According to derived from AMSET without the carriers' screening of phonons (r2SCAN's bands fitted to HSE06's, with spin-orbit coupling), and from the phonons' Boltzmann equation (r2SCAN), MoO3 (molybdenum(VI) oxide) (space group No. 148) (temperature: 300) has a dimensionless figure of merit at 900 K, optimised over electron concentration, with the phonon thermal conductivity scaled from 300 K of 0.49. At the derived from AMSET without the carriers' screening of phonons (r2SCAN's bands fitted to HSE06's, with spin-orbit coupling), and from the phonons' Boltzmann equation (r2SCAN+rVV10) level, PdSeS (space group P212121) (temperature: 300) shows a dimensionless figure of merit at 900 K, optimised over electron concentration, with the phonon thermal conductivity scaled from 300 K of 1.01.